Calculated properties

crystal & space group & case & theory & remark & mass-weighted displacement ΔQ between the charge states (-1/-2) [amu^½ Å] & largest displacement of an atom between the charge states (-1/-2) [Å] \\
\hline
diamond cubic Si & Fd-3m & Zn on Si's site, net spin 1 μB at charge -1 and 0 μB at charge -2 & DFT-r2SCAN & this level is far from its measurements & 0.94 & 0.05 \\